{"formula": "a-SiO2 at a surface coverage of 4.1 OH/nm²", "case": "reaction O-H* + SiMe4 → O-SiMe3* + CH4 (first ligand exchange), 1.45 nm² cell", "xc": "transition-state theory on HSE06-D3(BJ)//r²SCAN+rVV10 with a ωB97M-V cluster correction", "remark": "r2SCAN+rVV10 missed its lab check on barriers; one patch of a glass that a learned potential made; the reference surface relaxed to a lower form", "decadic logarithm of the unimolecular rate constant (s⁻¹) for reaction of the adsorbed complex at 300 °C": -1.0, "decadic logarithm of the unimolecular rate constant (s⁻¹) for reaction of the adsorbed complex at 400 °C": 1.2}